Simulation summary

## β-Si3N4(0001) with 6.0 × 10¹⁴ NH2/cm² and 6.0 × 10¹⁴ NH/cm², etch step (*N)2(*NH)Si(OH) + H2O(g) → (*N)2Si(OH)2···*NH2 (H2O adding across the Si-N back bond (to *NH), with a neighbouring group of the surface as the proton's relay), supercell cross-section 1.50 nm²
transition-state theory on RPBE//r2SCAN+rVV10 results
remark: r2SCAN+rVV10 missed its lab check on barriers
log10 of the reaction rate per free site in s⁻¹ from the gas phase at 1 Torr and 25 °C: -36.7
log10 of the reaction rate per free site in s⁻¹ from the gas phase at 1 Torr and 250 °C: -20.5
log10 of the reaction rate per free site in s⁻¹ from the gas phase at 1 Torr and 600 °C: -11.8
log10(k/s⁻¹) for barrier crossing from the adsorbed state at 25 °C: -30.0
log10(k/s⁻¹) for barrier crossing from the adsorbed state at 250 °C: -12.5

## H-terminated Si(111), reaction SiCl2(g) + H* → SiHCl2* (insertion in a surface bond) at a surface Si atom, periodic surface cell, 1.15 nm²
transition-state theory on r2SCAN+rVV10 results
remark: not checked against measurements
log10 of the reaction rate per free site in s⁻¹ from the gas at 1 Torr and 400 °C: 1.1
log10 of the reaction rate per free site in s⁻¹ from the gas at 1 Torr and 600 °C: 1.2
log10 of the reaction rate per free site in s⁻¹ from the gas at 1 Torr and 800 °C: 1.4
log10 of the reaction rate per free site in s⁻¹ from the gas at 1 Torr and 1000 °C: 1.5
log10(k/s⁻¹) from the adsorbed state at 400 °C: 9.3
log10(k/s⁻¹) from the adsorbed state at 600 °C: 9.9

## α-quartz SiO2(0001) with 9.7 × 10¹⁴ F atoms/cm², etch step (*O)SiF3 + FNO(g) → *ONO + SiF4(g) (FNO breaking the last Si-O back bond; once the site has reacted with 1 HF), supercell cross-section 1.44 nm²
transition-state theory on HSE06-D3(BJ)//r2SCAN+rVV10 results
remark: r2SCAN+rVV10 missed its lab check on barriers; a lower path may exist
log10 of the reaction rate per free site in s⁻¹ from the gas phase at 1 Torr and 25 °C: -19.0
log10 of the reaction rate per free site in s⁻¹ from the gas phase at 1 Torr and 250 °C: -10.9
log10 of the reaction rate per free site in s⁻¹ from the gas phase at 1 Torr and 600 °C: -6.3
log10(k/s⁻¹) for barrier crossing from the adsorbed state at 25 °C: -10.3

## H-terminated Si0.5Ge0.5(001)-(2×1) apart from the reaction site, pseudomorphically strained to Si (−2.0%), reaction SiHCl3(g) → SiHCl2* + Cl* (dissociative adsorption) at the two atoms of one dimer (bare Ge and bare Ge), periodic surface cell, 2.36 nm²
transition-state theory on RPBE//r2SCAN+rVV10 results
remark: r2SCAN+rVV10 missed its lab check on barriers; one random arrangement of the alloy
log10 of the reaction rate per free site in s⁻¹ from the gas at 1 Torr and 400 °C: -5.2
log10 of the reaction rate per free site in s⁻¹ from the gas at 1 Torr and 600 °C: -3.7
log10 of the reaction rate per free site in s⁻¹ from the gas at 1 Torr and 800 °C: -2.8
log10 of the reaction rate per free site in s⁻¹ from the gas at 1 Torr and 1000 °C: -2.1

## bare Ge(001)-(2×1) surface, biaxial strain −3.0%, reaction Ge2H6(g) → GeH3* + GeH3* (dissociative adsorption; the two halves go to facing atoms of two dimer rows) at whichever two nearby dimer atoms give the lowest path (bare Ge and bare Ge), periodic surface cell, 2.41 nm²
transition-state theory on rev-vdW-DF2//r2SCAN+rVV10 results
remark: r2SCAN+rVV10 missed its lab check on barriers
log10 of the reaction rate per free site in s⁻¹ from the gas at 1 Torr and 300 °C: -0.6
log10 of the reaction rate per free site in s⁻¹ from the gas at 1 Torr and 400 °C: -0.3
log10 of the reaction rate per free site in s⁻¹ from the gas at 1 Torr and 500 °C: -0.1
log10(k/s⁻¹) from the adsorbed state at 300 °C: 6.5
log10(k/s⁻¹) from the adsorbed state at 400 °C: 7.3
log10(k/s⁻¹) from the adsorbed state at 500 °C: 8.0

## otherwise H-terminated 4H-SiC(000-1), reaction SiH4(g) → SiH3* + H* (dissociative adsorption) at two neighbouring top atoms (bare C and bare C), periodic surface cell, 0.98 nm²
transition-state theory on RPBE//r2SCAN+rVV10 results
remark: r2SCAN+rVV10 missed its lab check on barriers; a spin crossing wasn't calculated; its electronic state is in doubt
log10 of the reaction rate per free site in s⁻¹ from the gas at 1 Torr and 1100 °C: 1.7
log10 of the reaction rate per free site in s⁻¹ from the gas at 1 Torr and 1350 °C: 2.1
log10 of the reaction rate per free site in s⁻¹ from the gas at 1 Torr and 1600 °C: 2.4

## H-covered GaP(001)-2×2, reaction AsH3(g) + H* → AsH2* + H2(g) (exchange with a surface group; the molecule's H atom bonds to the surface group's H atom, and the rest of the molecule stays on the surface) at a surface P atom, one H on each dimer, 1.18 nm² cell
transition-state theory on RPBE//r2SCAN+rVV10 results
remark: not checked against measurements
log10 of the reaction rate per free site in s⁻¹ from the gas at 1 Torr and 400 °C: -9.1
log10 of the reaction rate per free site in s⁻¹ from the gas at 1 Torr and 550 °C: -6.9
log10 of the reaction rate per free site in s⁻¹ from the gas at 1 Torr and 700 °C: -5.4

## GaN(0001), with OH on three in four of the top Ga atoms and H2O on the rest, reaction O-H* + MoO2Cl2 → O-MoO2Cl* + HCl (first ligand exchange), periodic surface cell, 1.05 nm²
transition-state theory on ωB97M-V//r2SCAN+rVV10 results
remark: r2SCAN+rVV10 missed its lab check on barriers; a higher saddle may lie on the way; a lower path may exist; other bonds change too; the polar slab has an unscreened field
log10 of the reaction rate per free site in s⁻¹ from the gas at 1 Torr and 200 °C: -6.5
log10 of the reaction rate per free site in s⁻¹ from the gas at 1 Torr and 300 °C: -5.4
log10 of the reaction rate per free site in s⁻¹ from the gas at 1 Torr and 400 °C: -4.6
log10(k/s⁻¹) from the adsorbed state at 100 °C: -10.4
log10(k/s⁻¹) from the adsorbed state at 200 °C: -5.4
log10(k/s⁻¹) from the adsorbed state at 300 °C: -2.1

## uncovered Ru(0001) surface, reaction H2O → OH* + H* (dissociative adsorption), periodic surface cell, 1.01 nm²
transition-state theory on rev-vdW-DF2//r2SCAN+rVV10 results
remark: r2SCAN+rVV10 missed its lab check on barriers
log10 of the reaction rate per free site in s⁻¹ from the gas at 1 Torr and 100 °C: 1.6
log10 of the reaction rate per free site in s⁻¹ from the gas at 1 Torr and 200 °C: 1.8
log10 of the reaction rate per free site in s⁻¹ from the gas at 1 Torr and 300 °C: 2.0
log10 of the reaction rate per free site in s⁻¹ from the gas at 1 Torr and 400 °C: 2.1
log10(k/s⁻¹) from the adsorbed state at 100 °C: 4.3
log10(k/s⁻¹) from the adsorbed state at 200 °C: 6.0

## fluorinated m-HfO2(-111) with 18.3 F/nm², ligand transfer F* + SiCl4 → Cl* + SiFCl3, which hands Cl to a top Hf atom (originally bonded to 5 F and 3 O), 1.31 nm^2 surface supercell
transition-state theory on ωB97M-V//r2SCAN+rVV10 results
remark: r2SCAN+rVV10 missed its lab check on barriers; the starting site has a lower form; the surface is metastable, as it has a lower form
log10 of the reaction rate per free site (s⁻¹) from the gas at 1 Torr and 150 °C: -7.6
log10 of the reaction rate per free site (s⁻¹) from the gas at 1 Torr and 250 °C: -6.1
log10 of the reaction rate per free site (s⁻¹) from the gas at 1 Torr and 350 °C: -5.0
log10(k/s⁻¹) from the adsorbed state at 150 °C: -2.0
log10(k/s⁻¹) from the adsorbed state at 250 °C: 0.5
log10(k/s⁻¹) from the adsorbed state at 350 °C: 2.2

## NH2/H-terminated AlN(10-10) (one NH2 per surface Al, one H per surface N), etch step *Al + *NH2 + HF(g) → *Al-F + NH3(g) (HF turning NH2 into NH3), supercell cross-section 0.93 nm²
transition-state theory on HSE06-D3(BJ)//r2SCAN+rVV10 results
remark: not checked against measurements; a higher saddle may lie on the way; the saddle covers only a later part of the step
log10 of the reaction rate per free site in s⁻¹ from the gas phase at 1 Torr and 250 °C: 5.0
log10 of the reaction rate per free site in s⁻¹ from the gas phase at 1 Torr and 600 °C: 3.8
log10 of the barrier-crossing rate constant in s⁻¹ from the path's initial state at 25 °C: 1.8
log10 of the barrier-crossing rate constant in s⁻¹ from the path's initial state at 250 °C: 6.5
log10 of the barrier-crossing rate constant in s⁻¹ from the path's initial state at 600 °C: 9.0

## clean Si0.75Ge0.25(001)-(2×1) at the in-plane lattice constant of Si (−1.0% strain), reaction SiH2Cl2(g) → SiHCl2* + H* (dissociative adsorption) at the two atoms of one dimer (bare Si and bare Si), periodic surface cell, 2.36 nm²
transition-state theory on RPBE//r2SCAN+rVV10 results
remark: r2SCAN+rVV10 missed its lab check on barriers; one random arrangement of the alloy
log10 of the reaction rate per free site in s⁻¹ from the gas at 1 Torr and 400 °C: -3.4
log10 of the reaction rate per free site in s⁻¹ from the gas at 1 Torr and 600 °C: -2.2
log10 of the reaction rate per free site in s⁻¹ from the gas at 1 Torr and 800 °C: -1.4
log10 of the reaction rate per free site in s⁻¹ from the gas at 1 Torr and 1000 °C: -0.9

## hexagonal La2O3(0001) hydroxylated to 10.0 OH/nm², reaction O-HfCl3* + H2O → O-HfCl2(OH)* + HCl (co-reactant's ligand exchange; following O-H* + HfCl4 → O-HfCl3* + HCl; the grafted Hf is bonded to one O and two OH of the surface), periodic surface cell, 1.20 nm²
transition-state theory on r2SCAN+rVV10 results
remark: this method missed its lab check on barriers; a higher saddle may lie on the way; a lower path may exist; the barrier may be largely the molecule's release from another site
log10 of the reaction rate per free site in s⁻¹ from the gas at 1 Torr and 200 °C: -6.4
log10 of the reaction rate per free site in s⁻¹ from the gas at 1 Torr and 300 °C: -5.0
log10 of the reaction rate per free site in s⁻¹ from the gas at 1 Torr and 400 °C: -4.0
log10(k/s⁻¹) from the adsorbed state at 100 °C: -9.7
log10(k/s⁻¹) from the adsorbed state at 200 °C: -5.1
log10(k/s⁻¹) from the adsorbed state at 300 °C: -2.1

## 2×1 reconstruction of the clean Si(001) surface, reaction SiH3CH3(g) → SiH2CH3* + H* (dissociative adsorption; SiH2CH3 goes to the Si atom and H to the Ga atom) at the two atoms of one dimer (bare Si and bare Ga), periodic surface cell, 2.36 nm²
transition-state theory on RPBE//r2SCAN+rVV10 results
remark: r2SCAN+rVV10 missed its lab check on barriers; a lower path may exist
log10 of the reaction rate per free site in s⁻¹ from the gas at 1 Torr and 400 °C: -3.4
log10 of the reaction rate per free site in s⁻¹ from the gas at 1 Torr and 600 °C: -2.0
log10 of the reaction rate per free site in s⁻¹ from the gas at 1 Torr and 800 °C: -1.1
log10 of the reaction rate per free site in s⁻¹ from the gas at 1 Torr and 1000 °C: -0.4